First-principles data

DFT (PBEsol) run on AlGaNP (Pmm2, orthorhombic), (001)-plane biaxial strain: -1% (remark: doubtful) finished: average DOS within approximately ±0.2 eV of the Fermi level = 0.064 states/eV per atom